Computed values

Within r2SCAN+rVV10, wurtzite InN (temperature: 300, grain: 20) is found to have a proportion of heat-carrying phonon scattering due to four-phonon interactions in an r2SCAN BTE calculation at 300 K of 10.0 % and a phonon MFP at 50% of cumulative κL at 300 K from the Boltzmann transport equation with r2SCAN of 274.7 nm.

Within DFT (r2SCAN), MgCr2O4 [Fd-3m] (temperature: 300) is found to have a proportion of heat-carrying phonon scattering due to four-phonon interactions in an r2SCAN BTE calculation at 300 K of 4.6 %, a phonon MFP at 50% of cumulative κL at 300 K from the Boltzmann transport equation with r2SCAN of 225.2 nm and a ratio of lattice thermal conductivity to coefficient of linear thermal expansion at 300 K (r2SCAN) of 11.83 MW/m.